DFT results

At the PBEsol level, Cu_2 cluster on α-cristobalite SiO₂(101) with 4.9 single silanols per nm² (prior to any reaction with the substrate) (remark: the same calculation in r2SCAN+rVV10 missed its lab check; may include a change of the surface itself) shows an energy of the heaped or upright form less the flat-lying form of -0.09 eV. According to r²SCAN+rVV10, Pt_4 on clean Ti-terminated TiN(111) (prior to any reaction with the substrate) (remark: this method missed its lab check; a larger cell may hold a lower, longer shape; the slab's magnetism may be an artefact) has an energy of the heaped or upright form less the flat-lying form of 3.02 eV. At the RPBE level, a 2-atom Pt cluster on Cu(111) (unreacted with the surface) (remark: the same calculation in r2SCAN+rVV10 missed its lab check) shows an energy of the heaped or upright form less the flat-lying form of 2.03 eV. At the HSE06+D3(BJ)//r²SCAN+rVV10 level, adsorbed Cu cluster of size n = 6 on an isolated MoS₂ monolayer with a 1/16 fraction of S vacancies in its top S plane (prior to any reaction with the substrate) (remark: the same calculation in r2SCAN+rVV10 missed its lab check; the flat form isn't level) shows an energy of the heaped or upright form less the flat-lying form of -1.31 eV. At the PBEsol level, the Au_3 cluster on α-Al₂O₃(0001) hydroxylated with 15.3 bridging OH per nm² (prior to any reaction with the substrate) (remark: the same calculation in r2SCAN+rVV10 missed its lab check; may include a change of the surface itself; the flat form isn't level) shows an energy of the heaped or upright form less the flat-lying form of -0.47 eV. According to HSE06+D3(BJ)//r²SCAN+rVV10, a 6-atom Sb cluster on CH₃-terminated Si(111), with one CH₃ per top-layer Si atom (prior to any reaction with the substrate) (remark: the same calculation in r2SCAN+rVV10 missed its lab check) has an energy of the heaped or upright form less the flat-lying form of -2.09 eV. At the r²SCAN+rVV10 level, a 5-atom In cluster on Ru(0001) (unreacted with the surface) (remark: this method missed its lab check; a larger cell may hold a lower, longer shape; the program warned about an electronic state; the heaped form may be barely stable, or a saddle) shows an energy of the heaped or upright form less the flat-lying form of 0.90 eV.